Computed values

TPSS gives W2NbCN2 (Cm, monoclinic) (Cm-type order, 44% pairs of dissimilar atoms) (remark: doubtful: it includes the strain energy of another functional's geometry) an energy relative to the ordered Pm structure of -0.074 meV/atom.

PBE predicts that MoSeTe (Pmmn, orthorhombic) (remark: doubtful: it includes the strain energy of another functional's geometry) has an energy relative to the ordered Pm structure of -9.942 meV/atom.

PET-OMAD-S (machine-learned potential) predicts that GaAlN2 (Pmn21, orthorhombic) has an energy relative to the ordered Pm structure of 1.308 meV/atom.

LDA predicts that MgZnO2 (Pmn21, orthorhombic) has an energy relative to the ordered Pm structure of -0.857 meV/atom.